First-principles data

[r2SCAN] Sc-Ir-Ga compound ScIr₂Ga (Fm3̄m), +1% biaxial strain in the (110) plane: mass density = 13.65 g cm⁻³, ⟨dNN⟩ = 2.684 angstrom, shortest Ir–X distance (X in the first shell) = 2.683 angstrom, longest center-to-vertex distance in the Ir coordination polyhedron = 2.721 angstrom, ε⊥ (normal to the (110) plane) = -0.781 %
[r2SCAN] Hf₄SiC₂P (P6̄m2): mass density = 10.79 g cm⁻³, ⟨dNN⟩ = 2.407 angstrom, cell length a = 3.353 angstrom, cell parameter along the c axis = 12.60 angstrom, avg. NN distance at the Hf site (3 neighbors) = 2.309 angstrom
[PBEsol] palladium silicide (Pd₂Si₃) (P6₃/mmc): mass density = 6.341 g cm⁻³, ⟨dNN⟩ = 2.459 angstrom, cell length a = 3.854 angstrom, cell parameter along the c axis = 12.09 angstrom, avg. NN distance at the Pd site (8 neighbors) = 2.515 angstrom
[r2SCAN] strontium lanthanum hafnium oxide (Sr₂LaHfO₆) (C2/m): mass density = 6.223 g cm⁻³, ⟨dNN⟩ = 2.194 angstrom, cell length a = 10.37 angstrom, lattice parameter b = 6.028 angstrom, cell parameter along the c axis = 6.046 angstrom, conventional unit cell angle β = 123.8 deg
[r2SCAN] scandium chromium sulfide (Sc₂CrS₄) (C2/m): mass density = 3.197 g cm⁻³, ⟨dNN⟩ = 2.504 angstrom, cell length a = 12.15 angstrom, lattice parameter b = 3.723 angstrom, cell parameter along the c axis = 6.396 angstrom, conventional unit cell angle β = 104.0 deg
[r2SCAN] tantalum niobium boride (TaNbB₄) (Pmmm), 1 + 1 superlattice: mass density = 9.569 g cm⁻³, ⟨dNN⟩ = 2.001 angstrom, cell length a = 3.099 angstrom, lattice parameter b = 3.315 angstrom, cell parameter along the c axis = 5.356 angstrom, mean Ta–neighbor distance (12 nearest neighbors) = 2.436 angstrom
[HSE06] Pb2Sn2SeSTe2 (Pm): mass density = 6.952 g cm⁻³, ⟨dNN⟩ = 2.952 angstrom, cell length a = 7.596 angstrom, lattice parameter b = 4.389 angstrom, cell parameter along the c axis = 7.730 angstrom, conventional unit cell angle β = 109.3 deg
[r2SCAN] magnesium cadmium sulfide (Mg₂Cd₃S₅) (Imm2): mass density = 3.739 g cm⁻³, ⟨dNN⟩ = 2.486 angstrom, cell length a = 4.095 angstrom, lattice parameter b = 20.48 angstrom, cell parameter along the c axis = 5.785 angstrom, mean Cd–neighbor distance (4 nearest neighbors) = 2.541 angstrom
[PBEsol] As₂SiO₅ (Cmc2₁): mass density = 3.893 g cm⁻³, ⟨dNN⟩ = 1.709 angstrom, lattice parameter b = 4.889 angstrom, cell parameter along the c axis = 5.280 angstrom, avg. NN distance at the As site (6 neighbors) = 2.344 angstrom
[r2SCAN] Ag₄SiGeSeS₅ (Cm): mass density = 4.779 g cm⁻³, ⟨dNN⟩ = 2.292 angstrom, cell length a = 7.132 angstrom, lattice parameter b = 11.74 angstrom, cell parameter along the c axis = 7.156 angstrom, conventional unit cell angle β = 116.5 deg
[r2SCAN] barium platinum hydride (Ba₂PtH₄) (I4/mmm): mass density = 6.438 g cm⁻³, ⟨dNN⟩ = 2.201 angstrom, cell length a = 4.099 angstrom, cell parameter along the c axis = 14.55 angstrom, avg. NN distance at the Ba site (8 neighbors) = 2.765 angstrom
[PBEsol] Ce-Zn-Ga-Al compound CeZn₂GaAl (Imm2): mass density = 6.662 g cm⁻³, ⟨dNN⟩ = 2.592 angstrom, cell length a = 4.145 angstrom, lattice parameter b = 4.145 angstrom, cell parameter along the c axis = 10.67 angstrom, avg. NN distance at the Ce site (16 neighbors) = 3.273 angstrom